First-principles data

formula & symmetry & theory & range-separation parameter μ [Å⁻¹] \\
\hline
CdZn7S8 & F-43m & a fit to the RPA's screening (on r²SCAN's bands) & 1.27 \\
delafossite CuRhO2 & R-3m & a fit to the RPA's screening (on r²SCAN's bands) & 1.41 \\
Ge2Se3 & P21/c & a fit to the RPA's screening (on r²SCAN's bands) & 1.16 \\
MgIn2S4 & P4122 & a fit to the RPA's screening (on r²SCAN's bands) & 1.24 \\
tetragonal Sr₄Bi₂O & I4mm & a fit to the RPA's screening (on r²SCAN's bands) & 1.15 \\
scheelite-type YVO4 & I41/a & a fit to the RPA's screening (on r²SCAN's bands) & 1.45 \\
Cu2MgSiTe4 & I-42m & a fit to the RPA's screening (on r²SCAN's bands) & 1.17 \\
tetragonal BaCdSbF & P4/nmm & a fit to the RPA's screening (on r²SCAN's bands) & 1.21 \\
InAsTe & Pnma & a fit to the RPA's screening (on r²SCAN's bands) & 1.16 \\
triclinic K₂Si₄O₉ (potassium tetrasilicate) & P1̄ & a fit to the RPA's screening (on r²SCAN's bands) & 1.35 \\
monoclinic K₂CdSnO₄ & P2/c & a fit to the RPA's screening (on r²SCAN's bands) & 1.41 \\
orthorhombic LiAsN₂ & Pna2₁ & a fit to the RPA's screening (on r²SCAN's bands) & 1.36 \\
rhombohedral Ba₄PdO₆ & R3̄c & a fit to the RPA's screening (on r²SCAN's bands) & 1.36 \\
chalcopyrite copper aluminum disulfide & - & a fit to the RPA's screening (on r²SCAN's bands) & 1.30 \\
Zn2PN3 & Cmc21 & a fit to the RPA's screening (on r²SCAN's bands) & 1.47 \\
tetragonal ZnGa₂S₄ (zinc thiogallate) & P4̄2m & a fit to the RPA's screening (on r²SCAN's bands) & 1.28 \\
Sr3Ga2P4 & C2/c & a fit to the RPA's screening (on r²SCAN's bands) & 1.22 \\
ZnBe2Te3 & Cc & a fit to the RPA's screening (on r²SCAN's bands) & 1.20 \\
Zn2Sn2Sb3As & C2 & a fit to the RPA's screening (on r²SCAN's bands) & 1.14 \\
hexagonal cadmium sulfide & - & a fit to the RPA's screening (on r²SCAN's bands) & 1.23 \\
Ga4SbAs3 & P-43m & a fit to the RPA's screening (on r²SCAN's bands) & 1.18 \\
triclinic RbScHBP₂O₉ & P1̄ & a fit to the RPA's screening (on r²SCAN's bands) & 1.40 \\
trigonal SrAg₂Se₂ & P3̄m1 & a fit to the RPA's screening (on r²SCAN's bands) & 1.27 \\
Cs2TiW3O12 & R-3m & a fit to the RPA's screening (on r²SCAN's bands) & 1.29 \\